Computed values

We ran r2SCAN meta-GGA on an O atom (bonded to 2 In, 1 Ga and 1 Zn; 3.83 Å from the defect) at interstitial H (charge +1; as a hydroxyl; nearest metals In at 2.6 Å, Zn at 2.6 Å, In at 2.6 Å, Ga at 2.7 Å and Zn at 2.9 Å) in amorphous InGaZnO4 (cooled at 3 K/ps) (remark: not checked against measurements; a learned potential made the glass; includes a lasting rearrangement of the glass; without the cell's charged background, about 0.2 eV higher per unit of positive charge; with the core hole its sign may differ) and found that its initial-state ΔBE(O 1s) vs. the O mean in the defect-free film is 0.64 eV and its defect-induced initial-state shift in the O 1s binding energy of the same atom is 0.08 eV. When the reaction O-H* + HfCl4 → O-HfCl3* + HCl at a full inhibitor layer of butanoic acid (bound by nPrCOOH + OH* → C4H7O2* + H2O; 3.4 per nm²) on amorphous SiO2 with 4.1 OH per nm² (1.45 nm² cell) is calculated with optB88-vdW//r2SCAN+rVV10 (remark: not checked against measurements; one patch of a glass that a learned potential made; the slab has a lower form), the energy of the adsorbed products relative to the separated reactants is -0.76 eV and the net reaction energy with reactants and products at infinite separation is -0.02 eV. We ran rev-vdW-DF2 on the band of the symmetric C-H stretch of CH3 bonded to C (4 modes per cell) at the reacting site after the step Hf(NEtMe)4 → Hf(NEtMe)3* + NEtMe* on adsorbate-free Si(100) with tilted dimers in a p(2×2) arrangement (cell covering 1.2 square nanometres) (remark: the product may have lower forms) and found that its average length of the bonds undergoing the stretching vibration is 1.103 Å. When a Hf atom (in Cl3Hf; bonded to 3 Cl, and to 3 O of the surface) of the adsorbed product of the step O-H* + HfCl4 → O-HfCl3* + HCl on hydroxylated (-111) surface of monoclinic HfO2 with 2.3 terminal and 2.3 bridging OH groups per nm² (adsorbate coverage of 0.76 per nm²) is calculated with HSE06 ΔSCF on r2SCAN+rVV10 geometries (remark: not checked against measurements; the product may have lower forms; less sure for a transition metal in a compound), the Hf 4f7/2 chemical shift referenced to the hafnium atom bonded to 4 Cl in the free HfCl4 molecule is -2.28 eV. When a parallel-plate capacitor of wurtzite-type Al0.67Sc0.33N(0001) with both Pt(111) plates grounded (8 cation planes thick, ordered alloy with zigzag chains of the rarer cation, at -2% biaxial strain, fcc Pt strained to fit the film, abrupt single-domain model) is calculated with r2SCAN+rVV10 (remark: this method missed its lab check; includes any change in the interface's bonding), the electron barrier change ΔΦn upon polarization switching (away from the electrode minus toward it) is -0.41 eV, the thick-film-scaled ΔΦB for electrons (P away from electrode − P toward electrode) is -0.40 eV and the effective screening length λ_eff is -0.015 Å. We ran r2SCAN+rVV10 on a C atom (bonded to 3 H and C) of intact adsorbed EtOH on Ru(0001) with one hcp-bound O atom per four top-layer Ru atoms (2×2 periodicity) (adsorbate coverage of 0.99 per nm²) and found that its bond length d(C-H) is 1.09 Å, its d_C-C is 1.51 Å and its vertical distance above the highest heavy atom of the adsorbate-free surface is 2.6 Å.